We ran GGA-PBEsol on the band of the bend of OH bonded to Si (2 modes per cell) at the reacting site before the step O-H* + SiMe3(NMe2) → O-SiMe3* + HNMe2 on β-Si3N4(0001) with 6.0 OH and 6.0 NH per nm² (1.5 nm² cell) (remark: not checked against measurements) and found that its infrared intensity I_⊥ (per cell, field perpendicular to the surface plane) is 53 km/mol.

When the band of the bend of OH bonded to Hf and Si (the lower in wavenumber of 2 such; one mode per cell) at the reacting site after the step Ta-O-H* + HfCl4 → Ta-O-HfCl3* + HCl (earlier: TaCl5 binds at O-H and loses Cl as HCl, then H2O replaces the grafted group's Cl with OH, releasing HCl (four times)) on low-cristobalite SiO2(101) (single-silanol coverage: 4.9 nm⁻²) (A_cell = 1.6 nm²) is calculated with r²SCAN+rVV10 (remark: not checked against measurements; the product may have lower forms; less sure, as it couples to atoms that were held), the infrared intensity I_⊥ (per cell, field perpendicular to the surface plane) is 26 km/mol.

We ran GGA-PBEsol on the band of the skeletal bend at CH bonded to two C and Ru (mixed with the skeletal bend at Ru bonded to five C and two Si; bend of CH bonded to two C and Ru; the higher in wavenumber of 2 such; one mode per cell) at the reacting site after the step Si-H* + Ru(EtCp)(dmpd) → Si-Ru(EtCp)* + Hdmpd (dmpd = 2,4-dimethylpentadienyl) on Si(100)-(2×1), with one H on each dimer atom (1.2 nm² cell) (remark: not checked against measurements; the product may have lower forms) and found that its infrared intensity I_⊥ (per cell, field perpendicular to the surface plane) is 0.2 km/mol.

We ran r²SCAN+rVV10 on the band of the O-H stretch of OH bonded to two Hf and Mo (one mode per cell) at the reacting site after the step O-H* + MoO2Cl2 → O-MoO2Cl* + HCl on hydroxylated (001) surface of monoclinic HfO2 with 7.6 bridging OH groups per nm² (A_cell = 1.1 nm²) (remark: not checked against measurements; the product may have lower forms) and found that its infrared intensity I_⊥ (per cell, field perpendicular to the surface plane) is 6.2 km/mol.

We ran GGA-PBEsol on the band of the In-O stretch of OH bonded to Hf and In (one mode per cell) at the reacting site after the step O-HfCl3* + H2O → O-HfCl2(OH)* + HCl (earlier: HfCl4 binds at O-H and loses Cl as HCl) on amorphous InGaZnO4 with a surface OH density of 6.9 nm⁻² (A_cell = 1.2 nm²) (remark: not checked against measurements; one small patch, and a learned potential made the glass; other bonds also changed, which the equation doesn't show; the product may have lower forms) and found that its infrared intensity I_⊥ (per cell, field perpendicular to the surface plane) is 16 km/mol.